Task: estimate the DFT (r2SCAN) result for orthorhombic SrY2S4 (No. 62).
Answer: r2SCAN phonon thermal conductivity κ_ph in the direction of best heat conduction at 300 K 3.98 W/m·K

Task: estimate the Meep, on r2SCAN+U result for trigonal BaMnTeO6 (No. 149) (gap: own, wavelength: 193, period: 100, width: 30, height: 150).
Answer: extinction ratio of the wire-grid polariser at a wavelength of 193 nm 9.6 dB and transmittance of the wire-grid polariser at a wavelength of 193 nm 36 %

Q: What does HSE06 with independent particles, at 1550 nm give for trigonal ZrSe2 (No. 164) (wavelength: 1550)?
A: The index of refraction at λ = 1550 nm (HSE06, if hν is below the direct bandgap) is 3.40 and the HSE06 birefringence at 1550 nm (if below the direct band gap) is 0.406.

Task: estimate the DFT (r2SCAN) result for Mg3ZnO4 (Cm).
Answer: shear modulus μ 48 GPa and Young's modulus E 128 GPa

Q: What does strained cells' stresses (r2SCAN+rVV10) give for CsNO3 (Pmmn)?
A: The input longitudinal modulus for the AMSET calculation is 41 GPa.

Q: What does r2SCAN+rVV10, from the optical spectrum give for monoclinic Sc5GeTe5 (No. 12)?
A: The Drude plasma frequency is 2.56 eV.

Q: What does r2SCAN+U give for Cu2NiSiO5 (C2/m) (remark: with a line 90% as strong at 876 cm⁻¹)?
A: The strongest IR peak position is 944 cm⁻¹.

Q: What does DFT (r2SCAN) give for orthorhombic Sr2ZnSi3 (No. 69)?
A: The K_0 is 62 GPa.